Simulation summary

C₁₈H₃₂MnN₂O₈P₂ (P1̄, #2); r²SCAN+rVV10; electron effective mass m* 7.80 m₀
CsRbSiS3 (C2/m); r²SCAN+rVV10; electron effective mass m* 1.20 m₀
RbLuMo2O8 (P-3m1); r2SCAN; electron effective mass m* 1.70 m₀
FrYS₄ (P4/nbm, #125); r²SCAN+rVV10; electron effective mass m* 0.60 m₀